Computed values

The (11-20) facet of Ni₂Pt₂Co (R3m, #160) (6.6 Å film) was studied in EAM (force field), where its surface energy per unit area equals 2.3 J/m².

The (1 0 0) facet of ordered Cs₀.₆Rb₀.₄I (C2/m, #12) (15.3 Å film) was studied in r2SCAN, where its surface energy per unit area equals 0.2 J/m².

The (1 0 0) facet of NiRh (I4₁/amd, #141) (3.6 Å film) was studied in LDA (remark: doubtful: it includes the strain energy of another functional's geometry), where its surface energy per unit area equals 2.9 J/m².

Within PBEsol, the (001) surface of alpha-AgVO3 (C2/c) (7.9 Å film) is found to have a surface energy per unit area of 0.4 J/m².

The (11-20) facet of HgCd₂SSe₂ (P3m1, #156) (4.3 Å film) was studied in LDA, where its surface energy per unit area equals 0.4 J/m².

Within PBEsol+SOC, the (1 0 0) facet of FeWBaP₂ (I-4m2, #119) (5.8 Å film) is found to have a surface energy per unit area of 1.6 J/m².

Within MACE-MPA-0 (machine-learned potential), the (1 1 0) facet of RhCr (P4/mmm, #123) (9.2 Å film) is found to have a surface energy per unit area of 2.3 J/m².

The (1 1 0) facet of AlFeMnTi (F-43m, #216) (6.2 Å film) was studied in MACE-MPA-0 (machine-learned potential), where its surface energy per unit area equals 2.2 J/m².

The (110) surface of CaRhN (P4/mmm) (5.0 Å film) was studied in r2SCAN, where its surface energy per unit area equals 0.8 J/m².

The (11-20) facet of Al₂Cu₂Ag₃ (R3m, #160) (5.6 Å film) was studied in r2SCAN, where its surface energy per unit area equals 1.1 J/m².

Within HSE06, the (1 0 0) facet of BiNi₂LaAs (P4/nmm, #129) (4.4 Å film) (remark: doubtful: it includes the strain energy of another functional's geometry) is found to have a surface energy per unit area of 0.8 J/m².

Within HSEsol, the (110) surface of V3Rh7 (C2/m) (14.5 Å film) (remark: doubtful: it includes the strain energy of another functional's geometry) is found to have a surface energy per unit area of 3.0 J/m².

The (10-10) facet of CuMgP (P6₃mc, #186) (13.7 Å film) was studied in r2SCAN, where its surface energy per unit area equals 1.3 J/m².

Within BEEF-vdW, the (11-20) facet of ordered YCuGe₀.₅Sn₀.₅ (P3m1, #156) (8.7 Å film) (remark: doubtful: it includes the strain energy of another functional's geometry) is found to have a surface energy per unit area of 1.3 J/m².

Within PET-MAD-S 1.6 (machine-learned potential), the (010) surface of Cd3S2Te (Fdd2) (19.2 Å film) is found to have a surface energy per unit area of 0.3 J/m².

The (10-10) facet of Al₆FeSi₂ (P-62m, #189) (11.5 Å film) was studied in PBEsol, where its surface energy per unit area equals 1.0 J/m².

Within LDA, the (10-10) surface of Ca2YGa6 (P6/mmm) (12.7 Å film) is found to have a surface energy per unit area of 1.2 J/m².

Within MACE-MPA-0 (machine-learned potential), the (0 1 0) facet of BiNbO₄ (bismuth orthoniobate) (C2/c, #15) (11.2 Å film) is found to have a surface energy per unit area of 0.6 J/m².

The (1 0 0) facet of Ni₅Ge (C2/m, #12) (11.0 Å film) was studied in HSE06 (remark: doubtful: it includes the strain energy of another functional's geometry), where its surface energy per unit area equals 1.5 J/m².

Within PBEsol, the (001) surface of Ti2Sn (Cmcm) (11.1 Å film) is found to have a surface energy per unit area of 1.8 J/m².

The (10-10) surface of CaMg6Y2 (P6/mmm) (15.6 Å film) was studied in HSE06 (remark: doubtful: it includes the strain energy of another functional's geometry), where its surface energy per unit area equals 0.9 J/m².

Within SevenNet-0 (machine-learned potential), the (0001) facet of W₅Nb₂ (R-3m, #166) (12.9 Å film) is found to have a surface energy per unit area of 4.3 J/m².

The (0 0 1) facet of SnPdBa (P2₁3, #198) (10.6 Å film) was studied in r2SCAN+SOC (remark: doubtful: it includes the strain energy of another functional's geometry), where its surface energy per unit area equals 0.8 J/m².

Within MACE-MPA-0 (machine-learned potential), the (11-20) surface of BaMgAu2 (R-3m) (14.1 Å film) is found to have a surface energy per unit area of 0.5 J/m².

The (001) surface of Ti5Se4 (I4/m) (5.1 Å film) was studied in HSEsol (remark: doubtful: it includes the strain energy of another functional's geometry), where its surface energy per unit area equals 1.3 J/m².

The (100) surface of MgPt5Ag2 (I4/mmm) (3.9 Å film) was studied in vdW-DF3-opt1 (remark: doubtful: it includes the strain energy of another functional's geometry), where its surface energy per unit area equals 2.0 J/m².

The (0001) facet of SnPd₂Sc₂ (R-3m, #166) (4.9 Å film) was studied in r2SCAN+SOC, where its surface energy per unit area equals 1.3 J/m².

The (10-10) surface of YCuIn (P-62m) (19.3 Å film) was studied in r2SCAN, where its surface energy per unit area equals 1.5 J/m².

The (1 1 0) facet of AgPd₄Ca₅ (P4/mmm, #123) (5.0 Å film) was studied in PBEsol, where its surface energy per unit area equals 0.7 J/m².

Within PBEsol, the (0 1 0) facet of TiRb₂Br₄I₂ (C2/m, #12) (7.5 Å film) is found to have a surface energy per unit area of 0.1 J/m².

The (101) surface of Hf2Ge (I4/mcm) (10.2 Å film) was studied in r2SCAN, where its surface energy per unit area equals 2.1 J/m².

Within PET-MAD-S 1.6 (machine-learned potential), the (1 0 0) facet of VHfGe (P4/nmm, #129) (3.7 Å film) is found to have a surface energy per unit area of 2.5 J/m².